Calculated properties

Calculations on B1 InN (uniaxial [110] strain of -3%) with PBEsol+D3 (remark: doubtful: the gap is so narrow that the bands may be crossed or inverted) yield a computed electronic band gap of 0.09 eV. In the lab, unstrained InN (P63mc) shows a band gap of 0.7 eV (approximate).
With r2SCAN, we obtain for Pb2Rh [Fm-3m, No. 225] (remark: doubtful) a DOS within ~0.4 eV of E_F of 0.530 states/eV per atom.
With HSE06, we obtain for NaCN [Pnma] a computed electronic band gap of 7.60 eV.
Calculations on Ag3BaMg2 [P6/mmm, No. 191] with WC yield a volume of 23.3 Å³/atom.